Calculated properties

Calculations on a (0001) slab of α-quartz GeO2 (film thickness 5.7 Å) with WC yield an IP of 8.1 eV.
With r²SCAN+D3(BJ), we obtain for S3Th (P2_1/m, no. 11) an incompressibility of 35 GPa.
With PBE, we obtain for PdPtSi2 (Pmc2_1, no. 26) (remark: doubtful: it includes the strain energy of another functional's geometry) an enthalpy of formation of -0.6 eV/atom.
With r²SCAN, we obtain for a (100) slab of CN3Ta2W2 (Imm2, no. 44) (film thickness 7.3 Å) a surface energy of 3.1 J m⁻².
With optB88-vdW, we obtain for a sheet of WSSe (P-3m1) (1 layer) (remark: doubtful) an electron affinity (EA) of 4.2 eV.
Calculations on a Ga substitutional on Si in ordered Ge1.5Si1.5N4 (R3, no. 146) (substitution level 1/6) with PBEsol yield a substitution energy E_sub of 2.8 eV.
With PBEsol, we obtain for a (010) slab of CaSn (Cmcm, no. 63) (film thickness 17.2 Å) an electronic density of states near the Fermi level (within about 0.2 eV) of 0.480 states/eV per atom.
With PBEsol, we obtain for the (110) surface of WCoCuAl (P4mm) (3.9 Å film) an electronic density of states near the Fermi level (within about 0.2 eV) of 0.859 states/eV per atom, a spin polarisation near the Fermi level of -50.44 % and a maximum local spin moment of 0.933 μ_B.